Formula	Symmetry	System	Method	Remark	Result
V2CrGaO6	R3	neutral V vacancy (site 2 of 2), 40-atom cell	r2SCAN	-	mean outward shift of the defect site's first shell of neighbours 0.182 Å; largest shift of a host atom 0.205 Å
Co$_{2}$ZrMg	Fm-3m, cubic	neutral $\mathrm{Co_{Zr}}$, calculated in a cell of 32 atoms	PBEsol	-	mean outward shift of the defect site's first shell of neighbours -0.121 Å; largest shift of a host atom 0.121 Å
Ga$_{2}$In$_{5}$AsSb$_{6}$	P1, triclinic	neutral $\mathrm{As_{Ga}}$ (next to 4 Sb), calculated in a cell of 28 atoms	r2SCAN	-	mean outward shift of the defect site's first shell of neighbours 0.107 Å; largest shift of a host atom 0.125 Å
ordered Sn$_{0.0625}$Si$_{0.4375}$Ge$_{0.5}$	Pmm2, orthorhombic	neutral $\mathrm{Si_{Ge}}$ (site 3 of 6), calculated in a cell of 32 atoms	r2SCAN	-	mean outward shift of the defect site's first shell of neighbours -0.033 Å; largest shift of a host atom 0.036 Å
BiGaO3	Cm	neutral Ga-on-Bi antisite, 30-atom cell	r2SCAN	-	mean outward shift of the defect site's first shell of neighbours -0.179 Å; largest shift of a host atom 0.681 Å
Pd$_{12}$Zr$_{3}$Sc	P4/mmm, tetragonal	neutral $\mathrm{V_{Zr}}$ (site 2 of 2), calculated in a cell of 32 atoms	r2SCAN	-	mean outward shift of the defect site's first shell of neighbours -0.028 Å; largest shift of a host atom 0.177 Å
AlInLa	Pnma, orthorhombic	neutral $\mathrm{V_{Al}}$, calculated in a cell of 24 atoms	r2SCAN	-	mean outward shift of the defect site's first shell of neighbours 0.071 Å; largest shift of a host atom 0.397 Å
CuSrGe	P6$_{3}$/mmc, hexagonal	neutral $\mathrm{Ge_{Cu}}$, calculated in a cell of 24 atoms	r2SCAN	-	mean outward shift of the defect site's first shell of neighbours 0.051 Å; largest shift of a host atom 0.060 Å
W$_{4}$V$_{9}$	R-3m, rhombohedral	neutral $\mathrm{v_{W}}$ (16-fold site), calculated in a cell of 52 atoms	r2SCAN	-	mean outward shift of the defect site's first shell of neighbours -0.001 Å; largest shift of a host atom 0.126 Å
AgAu$_{3}$	P6$_{3}$/mmc, hexagonal	neutral $\mathrm{V_{Ag}}$, calculated in a cell of 24 atoms	r2SCAN	-	mean outward shift of the defect site's first shell of neighbours -0.044 Å; largest shift of a host atom 0.052 Å
Ir3NiSi2	P-4m2	neutral Ni vacancy, 24-atom cell	r2SCAN	-	mean outward shift of the defect site's first shell of neighbours -0.009 Å; largest shift of a host atom 0.009 Å
Os$_{4}$YLa	F-43m, cubic	neutral $\mathrm{V_{La}}$, calculated in a cell of 48 atoms	r2SCAN	-	mean outward shift of the defect site's first shell of neighbours -0.114 Å; largest shift of a host atom 0.173 Å
In$_{6}$NP$_{3}$As$_{2}$	Pm, monoclinic	neutral $\mathrm{In_{P}}$ (site 1 of 3), calculated in a cell of 24 atoms	PBEsol	-	mean outward shift of the defect site's first shell of neighbours 0.209 Å; largest shift of a host atom 0.311 Å
Cr$_{5}$CsSe$_{8}$	C2/m, monoclinic	neutral $\mathrm{V_{Cr}}$ (site 3 of 3), calculated in a cell of 28 atoms	r2SCAN	-	mean outward shift of the defect site's first shell of neighbours 0.091 Å; largest shift of a host atom 0.154 Å
cadmium selenide (CdSe)	R3m, rhombohedral	neutral $\mathrm{V_{Se}}$ (site 3 of 3), calculated in a cell of 42 atoms	r2SCAN	-	mean outward shift of the defect site's first shell of neighbours -0.438 Å; largest shift of a host atom 0.740 Å
Ge5Te6	C2/m	neutral Ge vacancy (site 1 of 3), 33-atom cell	rVV10	-	mean outward shift of the defect site's first shell of neighbours -0.063 Å; largest shift of a host atom 0.242 Å
TaZrHf$_{3}$S$_{10}$	P3m1, trigonal	neutral $\mathrm{V_{S}}$ (site 4 of 10), calculated in a cell of 45 atoms	r2SCAN+D3(BJ)	-	mean outward shift of the defect site's first shell of neighbours 0.410 Å; largest shift of a host atom 0.437 Å
GaRh$_{2}$V	P4/mmm, tetragonal	neutral $\mathrm{Ga_{Rh}}$, calculated in a cell of 32 atoms	r2SCAN	-	mean outward shift of the defect site's first shell of neighbours 0.044 Å; largest shift of a host atom 0.178 Å
WNbTa$_{2}$C$_{2}$	P3m1, trigonal	neutral $\mathrm{Nb_{W}}$, calculated in a cell of 24 atoms	r2SCAN	-	mean outward shift of the defect site's first shell of neighbours 0.023 Å; largest shift of a host atom 0.025 Å
Ni$_{2}$PtFe$_{2}$Mn	P4mm, tetragonal	neutral $\mathrm{V_{Fe}}$ (next to 4 Fe, 4 Ni and 4 Pt), calculated in a cell of 54 atoms	r2SCAN	not the ground state	mean outward shift of the defect site's first shell of neighbours -0.028 Å; largest shift of a host atom 0.107 Å
Ti$_{2}$CoSi$_{2}$	P4/mbm, tetragonal	neutral $\mathrm{Co_{Si}}$, calculated in a cell of 30 atoms	r2SCAN	-	mean outward shift of the defect site's first shell of neighbours -0.030 Å; largest shift of a host atom 0.124 Å
ordered NaGaS$_{0.5}$Se$_{1.5}$	C2, monoclinic	neutral $\mathrm{V_{Ga}}$, calculated in a cell of 48 atoms	PBEsol	-	mean outward shift of the defect site's first shell of neighbours -0.257 Å; largest shift of a host atom 1.687 Å
MgC$_{5}$P$_{2}$H$_{16}$O$_{9}$Cl$_{2}$	P-1, triclinic	neutral $\mathrm{V_{C}}$ (site 3 of 5), calculated in a cell of 70 atoms	r2SCAN+D3(BJ)	doubtful: the result may have an error that comes from the set-up or the analysis	mean outward shift of the defect site's first shell of neighbours -0.898 Å
NaTl2AlF6	Fm-3m	neutral Tl-on-Al antisite, 40-atom cell	HSE06	-	mean outward shift of the defect site's first shell of neighbours 0.294 Å; largest shift of a host atom 0.294 Å
CdHg3Zn3Te7	R3m	neutral Hg-on-Zn antisite (site 1 of 3), 42-atom cell	HSE06	-	mean outward shift of the defect site's first shell of neighbours 0.133 Å; largest shift of a host atom 0.164 Å
SnSi7C2Ge6	Imm2	neutral Sn-on-Si antisite (next to 4 Ge), 32-atom cell	r2SCAN	-	mean outward shift of the defect site's first shell of neighbours 0.182 Å; largest shift of a host atom 0.203 Å
Zn$_{5}$Pt$_{5}$La$_{2}$	Pmmm, orthorhombic	neutral $\mathrm{V_{Zn}}$ (next to 4 Pt and 4 Zn), calculated in a cell of 24 atoms	r2SCAN	-	mean outward shift of the defect site's first shell of neighbours 0.010 Å; largest shift of a host atom 0.070 Å
ZrMg$_{2}$O$_{4}$	C2/m, monoclinic	neutral $\mathrm{V_{Zr}}$, calculated in a cell of 42 atoms	HSE06	-	mean outward shift of the defect site's first shell of neighbours 0.194 Å; largest shift of a host atom 0.263 Å
AgAuTi$_{4}$	P4/mmm, tetragonal	neutral $\mathrm{Ag_{Ti}}$ (next to 4 Ag and 8 Ti), calculated in a cell of 24 atoms	r2SCAN	-	mean outward shift of the defect site's first shell of neighbours 0.007 Å; largest shift of a host atom 0.072 Å
ordered Ir$_{3}$In$_{0.5}$Al$_{0.5}$	P4/mmm, tetragonal	neutral $\mathrm{Ir_{Al}}$, calculated in a cell of 32 atoms	r2SCAN	-	mean outward shift of the defect site's first shell of neighbours -0.009 Å; largest shift of a host atom 0.046 Å
Ta2WRu9	P4/mmm	neutral Ta vacancy, 48-atom cell	r2SCAN	-	mean outward shift of the defect site's first shell of neighbours -0.100 Å; largest shift of a host atom 0.118 Å
ordered Ga$_{0.5}$Al$_{0.5}$Sb	Pmm2, orthorhombic	neutral $\mathrm{V_{Al}}$ (site 1 of 3), calculated in a cell of 24 atoms	r2SCAN	-	mean outward shift of the defect site's first shell of neighbours -0.208 Å; largest shift of a host atom 0.216 Å